HSE06 on r2SCAN geometries run on amorphous InGaZnO4, O atom (bonded to 1 In, 1 Ga and 2 Zn; 3.38 Å from the defect) at an O vacancy (charge 0; the missing O was bonded to 2 Ga and 1 Zn; nearest metals In at 2.1 Å, Zn at 2.1 Å, Ga at 2.2 Å, Ga at 2.9 Å and In at 3.2 Å) (remark: such values missed their lab check; a learned potential made the glass) finished: ¹⁷O quadrupole coupling C_Q (eQV_zz/h) = -2.47 MHz